Within DFT-r2SCAN, BaMgF4 (Cmc21) (remark: of the electrons alone, at long wavelengths) is found to have a Δn of 0.0281.
Within DFT-r2SCAN, K2CrO4 (Pnma, #62) (remark: of the electrons alone, at long wavelengths) is found to have a Δn of 0.0180.
GdAlO3 perovskite was studied in DFT-PBEsol (remark: of the electrons alone, at long wavelengths, on the crystal relaxed again in that), where its Δn equals 0.0339.
LiAl(PO4)(OH) (P-1, #2) was studied in DFT-r2SCAN (remark: of the electrons alone, at long wavelengths), where its Δn equals 0.0282.
Within DFT-r2SCAN, SmPO4 (P2_1/c, #14) (remark: of the electrons alone, at long wavelengths) is found to have a Δn of 0.0667.
Within DFT-r2SCAN, tetragonal BaO2 (I4/mmm) (remark: of the electrons alone, at long wavelengths) is found to have a Δn of 0.0681.
When KVO3 (Pbcm) is measured, the size of the birefringence is 0.142. Within DFT-r2SCAN, KVO3 (Pbcm, #57) (remark: of the electrons alone, at long wavelengths) is found to have a Δn of 0.124.
As measured, YVO4 (I41/amd) has a size of the birefringence of 0.2268 (single crystal, at 589 nm, positive uniaxial). YVO4 (I41/amd) was studied in DFT-r2SCAN (remark: of the electrons alone, at long wavelengths), where its Δn equals 0.188.
In experiments on ZnSiP2 (I-42d), the size of the birefringence is 0.007 (at 2066 nm, 300 K). chalcopyrite ZnSiP2 was studied in DFT-r2SCAN (remark: on the structure from r²SCAN, of the electrons alone, at long wavelengths), where its Δn equals 0.0155.
trirutile MgTa2O6 was studied in DFT-r2SCAN (remark: of the electrons alone, at long wavelengths), where its Δn equals 0.0978.
Within DFT-r2SCAN, BaTi4O9 (Pmmn, #59) (remark: of the electrons alone, at long wavelengths) is found to have a Δn of 0.0692.
CaTe2O5 (P21/c) was studied in DFT-r2SCAN (remark: of the electrons alone, at long wavelengths), where its Δn equals 0.169.
In the lab, LiIO3 (P63) shows a size of the birefringence of 0.1406 (α, single crystal, at 1060 nm). Within DFT-r2SCAN, hexagonal LiIO3 (remark: of the electrons alone, at long wavelengths) is found to have a Δn of 0.133.